Computed values

Crystal  Symmetry  Case  expt.  Theory  Remark  Calculated band gap [eV]
rhombohedral CoFe (10-10)  R-3m  thickness t = 5.7 Å  bulk CoFe (phase not stated): band gap 0 eV (metallic, no gap)  PBE  -  0.00
orthorhombic Co2NiSi6 (100)  Immm  thickness t = 7.5 Å  -  PBEsol  -  0.00
trigonal CaAl2Ge2 (10-11)  P-3m1  thickness t = 6.5 Å  -  PBEsol  doubtful: the gap is so narrow that the bands may be crossed or inverted  0.06
MgCuAl2  Cmcm  (001) surface, 3.6 Å film  -  LDA  -  0.00